The reaction SiHSiH3(g) + H* → SiH2(SiH3)* (insertion in a surface bond) at a surface Ge atom on H-covered Ge(110) (A = 1.36 nm² per surface cell) was studied in r²SCAN+rVV10 (remark: not checked against measurements; no saddle was found), where its barrier height with respect to the start of the path equals 0.00 eV.

The etch step (*O)2SiF2 + PF3(g) → (*O)SiF3 + *OPF2 (PF3 breaking the Si-O back bond) on hydroxylated α-quartz SiO$_{2}$(0001) (9.7 geminal silanols/nm²) (simulation cell of 1.44 nm²) was studied in HSE06-D3(BJ)//r²SCAN+rVV10 with a CCSD(T) cluster correction (remark: r2SCAN+rVV10 missed its lab check on barriers), where its ΔE‡ relative to the adsorbed reactants equals 3.39 eV, its TS energy relative to isolated reactants equals 3.17 eV, its back-reaction barrier equals 1.41 eV and its overall reaction barrier, taken as the greatest climb from any state to one after it equals 3.39 eV.

Within HSE06-D3(BJ)//r²SCAN+rVV10, the reaction RuEt(CO)2* + H2 → RuH(CO)2* + C2H6 (with further changes of bonds) on Si(100)-(2×1), with one H on each dimer atom, carrying the product of Si-H* + RuCpEt(CO)2 → Si-RuEt(CO)2* + CpH (A = 1.18 nm² per cell) (remark: not checked against measurements; a lower path may exist; includes a rearrangement of the surface) is found to have a transition-state energy relative to the adsorbed state of 0.70 eV.

Within rev-vdW-DF2//r²SCAN+rVV10, the reaction AcOH → OAc* + H* (by O-H scission, opening one of the surface's Si-N bonds; AcOH = acetic acid) on non-crystalline Si$_{3}$N$_{4}$ with 4.3 surface NH$_{2}$ and 4.3 surface NH per square nanometer (A = 1.16 nm² per cell) (remark: r2SCAN+rVV10 missed its lab check on barriers; its edge-sharing tetrahedra may be unusually reactive; one patch of a glass that a learned potential made; the slab has a lower form) is found to have a transition-state energy relative to the adsorbed state of 0.47 eV and an E$_{TS}$ relative to the separated reactants of -0.46 eV.

Within r²SCAN+rVV10, the ligand transfer F* + HCl → Cl* + HF, which hands Cl to a top Hf atom (originally bonded to 5 F and 3 O) on F-terminated m-HfO$_{2}$($\bar{1}$11) (18.3 F nm⁻²) (surface area of 1.31 nm² per cell) (remark: this method missed its lab check on barriers; no saddle was found; the ligand ends on another atom; the starting site has a lower form; the surface is metastable, as it has a lower form) is found to have an intrinsic barrier from the adsorbed state of 0.86 eV.

The reaction Si2Cl6 → SiCl3* + SiCl3* on clean TiN (100) facet (A = 1.16 nm² per cell) was studied in r²SCAN+rVV10 (remark: this method missed its lab check on barriers; the adsorbed molecule has a nearly broken bond), where its transition-state energy relative to the adsorbed state equals 0.58 eV.

The reaction SiHCl* → SiH* + Cl* (decomposition of an adsorbed fragment; the group's Cl moves to a surface Ge atom that is three or more bonds from its site) bridging neighbouring atoms of two dimers in one row (Ge and Ge) on otherwise clean 1 ML Ge/Si(001)-(2×1) (A = 2.36 nm² per surface cell) was studied in HSE06-D3(BJ)//r²SCAN+rVV10 (remark: r2SCAN+rVV10 missed its lab check on barriers; a state with two lone dangling bonds may have a lower, spin-polarized form), where its barrier height with respect to the start of the path equals 1.05 eV and its reverse barrier height E$_{b}$,rev equals 0.75 eV.